First-principles data

At the WC level, a Ga_Pt center (site 1 of 2) in Fe₄CoPt₂Ni (space group Amm2) (doped with 25% gallium) shows a density of states within about 0.4 eV of the Fermi level of 0.962 states/eV per atom, a spin polarisation near the Fermi level of -35.78 %, a net spin moment of the cell of 25.09 μB and a largest spin moment on one atom of 2.542 μB.
At the r²SCAN level, an O_N center (site 1 of 3) in Ti₄AlN₅ (space group R3̄m) (doped with 20% oxygen) shows a density of states within about 0.4 eV of the Fermi level of 0.329 states/eV per atom.